compound, space group, system, method, result, measured
CdZnO2, #156, "neutral Cd-on-Zn antisite (CdZn) (site 2 of 2), 32 atoms per supercell", DFT (r2SCAN), calculated widest DOS gap near the Fermi level EF 0.202 eV; calculated highest occupied to lowest unoccupied eigenvalue gap 0.202 eV, -
CaF2, #225, "neutral missing Ca atom (VCa), 24 atoms per supercell", DFT (LDA), calculated widest DOS gap near the Fermi level EF 7.182 eV; calculated highest occupied to lowest unoccupied eigenvalue gap 0.000 eV, "undoped CaF2 (Fm-3m): band gap = 11.6 eV (band edge from absorption shoulder above the 11.2 eV exciton peak, VUV optical spectroscopy)"
SiO2, #182, "Bi on the Si site (BiSi), on 1 of 12 sublattice sites", HSE06@PBE, calculated widest DOS gap near the Fermi level EF 4.658 eV; calculated highest occupied to lowest unoccupied eigenvalue gap 1.423 eV; cell spin magnetic moment 1 μB; maximum spin magnetic moment on a single atom 0.142 μB, "undoped SiO2 (quartz, P3121): band gap = 9.0 eV (approximate)"
LiCaN, #62, "neutral missing Ca atom (VCa), 24 atoms per supercell", HSE03, calculated widest DOS gap near the Fermi level EF 0.875 eV; calculated highest occupied to lowest unoccupied eigenvalue gap 0.162 eV; cell spin magnetic moment 2 μB; maximum spin magnetic moment on a single atom 0.495 μB, -
alpha-SnS, #62, "In on the Sn site (InSn), 6.25% In-doped", HSEsol, calculated widest DOS gap near the Fermi level EF 0.424 eV; calculated highest occupied to lowest unoccupied eigenvalue gap 0.000 eV, "undoped SnS (Pnma): band gap = 1.06 eV (single crystal, 300 K, indirect, XPS and IPES)"
Ge3Si3N8, #6, "neutral missing Ge atom (VGe) (site 1 of 3), 28 atoms per supercell", PBE+D3(BJ), calculated widest DOS gap near the Fermi level EF 2.639 eV; calculated highest occupied to lowest unoccupied eigenvalue gap 0.000 eV, -
InGa6AlN8, #8, "neutral Al-on-Ga antisite (AlGa) (site 6 of 6), 32 atoms per supercell", PBE0@PBE, calculated widest DOS gap near the Fermi level EF 3.247 eV; calculated highest occupied to lowest unoccupied eigenvalue gap 3.247 eV, -
MgZnGe2O6, #146, "Ag on the Zn site (AgZn), on 1 of 4 sublattice sites", PBE0+D3(BJ), calculated widest DOS gap near the Fermi level EF 2.985 eV; calculated highest occupied to lowest unoccupied eigenvalue gap 0.000 eV; cell spin magnetic moment 1 μB; maximum spin magnetic moment on a single atom 0.449 μB, -